Ti4PtCu (space group Cmmm) was studied in r2SCAN+SOC, where its near-Fermi-level density of states (DOS, window half-width ≈ 0.4 eV) equals 0.754 states/eV per atom. RuNiGe (space group P4/nmm) was studied in PBEsol, where its frequency of the lowest Γ-point optical mode (negative values denote imaginary frequencies) equals 93.28 cm-1. Within LDA, Ta₃NbAsN₃ (space group Cm) is found to have a near-Fermi-level density of states (DOS, window half-width ≈ 0.2 eV) of 0.075 states/eV per atom. Within PET-OMAD-S (machine-learned potential), ordered Mg₀.₅Hg₀.₅SnSe₂ (space group P2/m) (remark: without LO-TO splitting) is found to have a top zone-centre optical mode of 209 cm-1.